* Mg3CdZn2Se6 (magnesium cadmium zinc selenide) [Cm, monoclinic], neutral vacant Se site (site 6 of 6), relative to the pure elements, supercell of 36 atoms: r2SCAN+D3(BJ)-ATM energy of formation 4.3 eV
* In3AlN2P2 [Pmm2], neutral P-on-Al antisite, 32-atom cell, from the pure elements: PBEsol energy of formation 1.6 eV
* Ru6GeSi5 [Pmmm], neutral Ru vacancy (14-fold site), 24-atom cell, from the pure elements: TPSS (remark: doubtful: it includes the strain energy of another functional's geometry) energy of formation 2.5 eV
* Cs2AsBr5 [I4mm], neutral Br vacancy (site 1 of 2), 32-atom cell, from the pure elements: HSE06 (remark: doubtful: it includes the strain energy of another functional's geometry) energy of formation 1.5 eV
* ZrTi2N (zirconium titanium nitride) [Cmmm, orthorhombic], neutral vacant Ti site, relative to the pure elements, supercell of 36 atoms: r2SCAN energy of formation 3.9 eV
* NaCuZr2F11 (sodium copper zirconium fluoride) [P-1, triclinic], neutral Na-on-Zr antisite defect, relative to the pure elements, supercell of 30 atoms: SevenNet-l3i5 (machine-learned potential) energy of formation 12.5 eV
* Y-Pt-Cu compound Y2Pt5Cu5 [Pmmm, orthorhombic], neutral Pt-on-Y antisite defect (6-fold site), relative to the pure elements, supercell of 24 atoms: PET-OMat-S (machine-learned potential) (remark: doubtful) energy of formation 3.4 eV
* La-Pd-Ga-Al compound LaPdGa2Al4 [P4/mmm, tetragonal], neutral vacant Ga site, relative to the pure elements, supercell of 32 atoms: PET-OMat-S (machine-learned potential) energy of formation 1.3 eV